Simulation summary

When the reaction Ir(EtCp)(chd)(g) + 35/2 H2(g) → Ir(s) + 13 CH4(g) (chd: 1,3-cyclohexadiene) is calculated with RPBE//rev-vdW-DF2 (remark: this method missed its lab check, putting depositions too far uphill), the electronic reaction energy is -15.87 eV, the reaction free energy with each gas at 1 bar (200 °C) is -11.07 eV, the reaction free energy with each gas at 1 bar (300 °C) is -10.60 eV and the reaction free energy with each gas at 1 bar (400 °C) is -10.06 eV. When the reaction 1/3 Ru(s) + RuH2(PF3)4(g) → 2/3 Ru2P(s) + 10/3 PF3(g) + 2 HF(g) is calculated with optB88-vdW//rev-vdW-DF2 (remark: this method missed its lab check, putting depositions too far uphill), the electronic reaction energy is 2.32 eV, the reaction free energy with each gas at 1 bar (200 °C) is -0.97 eV, the reaction free energy with each gas at 1 bar (300 °C) is -1.62 eV and the reaction free energy with each gas at 1 bar (400 °C) is -2.26 eV. We ran rev-vdW-DF2 on the reaction MoO2Br2(g) + 3/2 HCHO(g) → Mo(s) + 3/2 CO2(g) + 2 HBr(g) + 1/2 H2O(g) (remark: this method missed its lab check, putting depositions too far uphill) and found that its electronic reaction energy is 0.10 eV, its reaction free energy with each gas at 1 bar (200 °C) is -0.75 eV, its reaction free energy with each gas at 1 bar (300 °C) is -0.91 eV and its reaction free energy with each gas at 1 bar (400 °C) is -1.07 eV. When the reaction Ru(acac)2(CO)2(g) + 2 CH3OH(g) → Ru(s) + 9/2 C2H4(g) + 3 CO2(g) + 2 HCHO(g) (acac: acetylacetonate) is calculated with optB88-vdW//rev-vdW-DF2 (remark: this method missed its lab check, putting depositions too far uphill), the electronic reaction energy is 4.48 eV, the reaction free energy with each gas at 1 bar (200 °C) is -0.72 eV, the reaction free energy with each gas at 1 bar (300 °C) is -1.67 eV and the reaction free energy with each gas at 1 bar (400 °C) is -2.62 eV.